Compound  Space group  Case  Theory  Bulk modulus [GPa]  lab value
orthorhombic IrPd  Pmmm, #47  m/n superlattice, m = 3, n = 3  PBEsol  285  -
tetragonal TiNbRu4Al2  P4/mmm, #123  m/n superlattice, m = 1, n = 1  SevenNet-0 (machine-learned potential)  215  -
monoclinic Ga4PAsSb2  Cm, #8  -  PET-OMat-S (machine-learned potential)  53  -
tetragonal Co2NiIrAl4  P4/mmm, #123  m/n superlattice, m = 1, n = 1  PET-OMat-S (machine-learned potential)  180  -
PdCoSi2  Pmmn  -  SevenNet-l3i5 (machine-learned potential)  98  -
Bi2FeRuO6  R3  1 + 1 superlattice  MACE-MPA-0 (machine-learned potential)  78  -
CsSnClI2  P4/mmm  -  PET-OMat-S (machine-learned potential)  18  -
ZrTiSe2S2  P3m1  4 + 4 superlattice  PBE+D3(BJ)  39  -
PdRuFe4  Cmmm  1 + 1 superlattice  MACE-MPA-0 (machine-learned potential)  184  -
orthorhombic TaNbCS  Imm2, #44  -  PET-OMAD-S (machine-learned potential)  236  -
SiS2-type BeCl2  -  -  r2SCAN+rVV10  14  -
LaScAl2O6  P4/mmm  1 + 1 superlattice  SevenNet-l3i5 (machine-learned potential)  199  -
tetragonal Sr2HfTaO6  P4/mmm, #123  m/n superlattice, m = 1, n = 1  PBEsol  187  -
MnCoPt3Ni3  Pmmm  2 + 2 superlattice  PET-OMat-S (machine-learned potential)  174  -
rhombohedral CoNiGe4  R-3m, #166  -  MACE-MPA-0 (machine-learned potential)  124  -
orthorhombic Cd2Hg2SeSTe2  Pmm2, #25  m/n superlattice, m = 1, n = 1  PET-OMat-S (machine-learned potential)  39  -
WGe2  I4/mmm  -  SevenNet-0 (machine-learned potential)  166  -
trigonal MgHgTe2  P3m1, #156  -  SevenNet-0+D3(BJ) (machine-learned potential)  40  -
tetragonal Zr2NiPtGe2  P-4m2, #115  m/n superlattice, m = 1, n = 1  PBEsol  154  -
zinc blende AlP  -  -  PBEsol  87  bulk modulus = 95 GPa
tetragonal Al2AsP  P4/mmm, #123  m/n superlattice, m = 1, n = 1  PET-OMAD-S (machine-learned potential)  93  -
rhombohedral NaLiTaNbO6  R3, #146  m/n superlattice, m = 1, n = 1  MACE-MPA-0 (machine-learned potential)  98  -
CsSnBrI2 perovskite  P4/mmm, #123  -  PBEsol  19  -
cubic SnSiO4  F-43m, #216  -  PBEsol  109  -